First-principles data

We ran HSE06 on r²SCAN+rVV10 geometries on perovskite SrTiO₃ with 1 In_Ti and 1 Ta_Ti substitutions in 8 formula units (most favorable arrangement found, P1 symmetry, no external stress) (remark: not checked against measurements; functionals give different space groups) and found that its theoretical band gap Eg is 3.50 eV.
When N on O's site in amorphous In-Ga-Zn oxide (In:Ga:Zn = 3:1:1) (charge -1, as a nitride ion, with N bonded to In at 2.07 Å, In at 2.17 Å, In at 2.17 Å, In at 2.23 Å) is calculated with r2SCAN (remark: a learned potential made the glass), the highest harmonic vibrational frequency of the defect atoms (host fixed) is 683 cm^-1 and the atoms-in-molecules (AIM) charge on that nitrogen atom is -1.51 e.